At the r2SCAN meta-GGA level, a Nᵢ center in baddeleyite-type hafnium oxide (total magnetic moment 1 μB for q = +2 and 0 μB for q = +1) (remark: such values missed their lab check) shows a ħω_eff, charge state q = +2, along the +2/+1 configuration coordinate of 29 meV, an energy released on relaxing charge state +1 from the equilibrium geometry of charge state +2 to its own of 2.01 eV, a mean number of phonons emitted (Huang–Rhys factor) on relaxing in charge state +1 from the charge +2 geometry of 40, a ħω_eff, charge state q = +1, along the +2/+1 configuration coordinate of 47 meV and a spectral width of the emission at T = 0 K (e⁻ capture, initial q = +2) of 0.48 eV.